Computed values

According to r2SCAN meta-GGA, a neutral Pd-on-Ge antisite (4-fold site) in Ba2Pd4AuGe3 [P-4m2] (30-atom cell) has a density of states within about 0.4 eV of the Fermi level of 0.471 states/eV per atom. At the DFT-LDA level, SrAuP(112̄0) [P6̄m2] (6.4 Å thick layer) shows a calculated band gap of 0.00 eV. At the HSE12s level, the (001) surface of Na2Cu2ZrS4 [C2/m] (6.5 Å film) shows a calculated band gap of 1.05 eV. At the HSE06 hybrid DFT level, neutral V_Ge (site 2 of 5) in Si₈Ge₅Sn₃ [P1] (32 atoms/cell) shows a density of states within about 0.4 eV of the Fermi level of 0.157 states/eV per atom. According to DFT (PBEsol), neutral V_U in CsUAgSe₃ [Cmcm] (36 atoms/cell) has a mean outward shift of the defect site's first shell of neighbours of 0.238 Å and a largest shift of a host atom of 0.356 Å. At the r²SCAN+SOC level, S_P (site 1 of 2) in LaYIr₂P₂O₂ [P4mm] (site fraction 1/8) shows a substitution energy of 0.86 eV. At the MACE-MPA-0 (machine-learned potential) level, CrW₅Os₂S₈ [P1] shows a shear modulus (Hill average) of 48.12 GPa, a Young's modulus (Hill average) of 130.1 GPa, a highest zone-centre vibration of the computed cell of 386.1 cm⁻¹, a Poisson's ratio (Hill average) of 0.352, a longitudinal speed of sound in a polycrystal of 4.429 km/s and a transverse speed of sound in a polycrystal of 2.118 km/s. At the vdW-DF2 level, neutral Hᵢ in MoGaO₄ [I4₁md] (36 atoms/cell) shows a net spin moment of the cell of 6.969 μB and a largest spin moment on one atom of 1.327 μB. According to r2SCAN meta-GGA, MgHf₅Ir₆(001) [Immm] (19.6 Å thick layer) has a work function of 4.50 eV. According to HSE06 hybrid DFT, Ti₃Cu₂Al₄(010) [C2/m] (8.5 Å thick layer) has a work function of 4.52 eV. According to r²SCAN+SOC, BaMgAg(100) [I4/mmm] (7.1 Å thick layer) has a work function of 2.70 eV. According to PET-OMAD-S (machine-learned potential), Ti₈Nb(110) [I4/mmm] (6.1 Å thick layer) has a surface energy of 1.64 J/m². At the HISS level, LaAuAs(112̄0) [P3m1] (11.0 Å thick layer) shows a work function of 4.25 eV. According to DFT-LDA, Sc₄SnC₂Sb [P6̄m2] has a density of states within about 0.4 eV of the Fermi level of 0.334 states/eV per atom. According to SevenNet-l3i5 (machine-learned potential), Ti₃Mo₅ [C2/m] has a lowest optical phonon at the zone centre (negative if imaginary) of 108.1 cm⁻¹. At the DFT (PBEsol) level, Ag₈PdZnAl₂ [P4mm] (middle dopant–dopant configuration) (remark: doubtful) shows an interaction energy of the pair (negative for attraction) of -0.146 eV. According to DFT (PBEsol), neutral V_Al in CaGa₃Al [I4mm] (25 atoms/cell) has a density of states within about 0.4 eV of the Fermi level of 0.331 states/eV per atom. At the DFT-LDA level, neutral V_Sc in ScAgZn₂ [Fm3̄m] (32-atom supercell, referenced to the pure elements) (remark: doubtful: it includes the strain energy of another functional's geometry) shows a formation energy of 1.84 eV. According to r2SCAN meta-GGA, Y3Cu9ZnGa5 [C2/c] (far pair) has a shortest distance between the two Zn atoms of 4.972 Å. According to r2SCAN meta-GGA, Ni_Zn (site 1 of 2) in monoclinic ZnAs₂ (site fraction 1/8) has a lattice constant a of 9.322 Å, a lattice constant b of 7.708 Å, a lattice constant c of 7.784 Å, a mean distance from the doped site to its 4 nearest neighbours of 2.304 Å and a change in volume per atom of -1.988 %. At the r2SCAN meta-GGA level, Zr_La (next to 4 Cu, 10 Ge and 1 Pt) in La₂PtCuGe₄ [C2] (site fraction 1/8) shows a lattice constant a of 4.381 Å, a lattice constant b of 17.11 Å, a lattice constant c of 4.343 Å, a mean distance from the doped site to its 15 nearest neighbours of 3.226 Å and a change in volume per atom of -1.684 %. At the HSE06 hybrid DFT level, neutral Ta_Nb in TaNbC [P3m1] (27-atom supercell, referenced to the pure elements) (remark: doubtful: it includes the strain energy of another functional's geometry) shows a formation energy of -0.13 eV. According to HSE06 hybrid DFT, Zr_Ti in L12 TiPt₃ [Pm3̄m] (25% Zr substitution) has a density of states within about 0.4 eV of the Fermi level of 0.273 states/eV per atom. At the r2SCAN meta-GGA level, Ba2YbBiO6 [R-3] shows a lattice constant a of 6.064 Å and a lattice constant c of 14.72 Å. At the DFT (PBEsol) level, Hf_Ti in ZrTiGe [I4/mmm] (site fraction 1/10) shows a substitution energy of 0.31 eV. At the TM level, a neutral Al vacancy in chalcopyrite AgAlS2 [I-42d] (40-atom cell) (remark: doubtful: the moment doesn't fit the electron count, so bands are partly filled on this k-mesh) shows a net spin moment of the cell of 0.690 μB and a largest spin moment on one atom of 0.053 μB. According to DFT (PBEsol), Mg_Li in LiInP₂O₇ [P2₁] (site fraction 1/6) (remark: doubtful: the cell isn't fully relaxed) has a calculated widest gap near the Fermi level of 3.229 eV and a calculated gap between filled and empty levels of 0.139 eV. At the r2SCAN meta-GGA level, SrInAlGe₂(112̄0) [P3m1] (6.5 Å thick layer) shows a mean distance to the nearest neighbour of 2.712 Å, a distance between the film's outermost nuclei of 5.120 Å and a shortest distance between two atoms of 2.527 Å. According to optB88-vdW, SrPd₂Ge₂(100) [I4/mmm] (4.4 Å thick layer) (remark: doubtful: it includes the strain energy of another functional's geometry) has a surface energy of 0.98 J/m². According to r2SCAN meta-GGA, Hf_Zr (14-fold site) in MgZr₆N [P1̄] (site fraction 1/18) has a lattice constant a of 5.277 Å, a lattice constant b of 5.852 Å, a lattice constant c of 5.933 Å, a mean distance from the doped site to its nearest neighbour of 2.241 Å and a change in volume per atom of -0.261 %. According to r2SCAN meta-GGA, VHfTaC₃(100) [I4mm] (7.8 Å thick layer) has a mean distance to the nearest neighbour of 2.080 Å, a distance between the film's outermost nuclei of 6.384 Å and a shortest distance between two atoms of 1.979 Å. At the DFT-LDA level, PdNiIn₃(112̄0) [P3̄m1] (8.9 Å thick layer) shows a work function of 4.44 eV.